When ZrN(100), bare before modification, with each of 4.8 N per nm² replaced by 3 F (0.84 nm² slab cell) is calculated with r²SCAN+rVV10 (remark: a rebuilt layer, which a real surface needn't reach; from a provisional projection; its electronic state is in doubt), the ICOHP_avg,before of retained Zr–N back bonds for surface Zr that ends up bonded to 1 added F is -3.30 eV and the post-modification mean ICOHP of surviving back bonds to N at surface Zr bonded to 1 added F is -3.47 eV.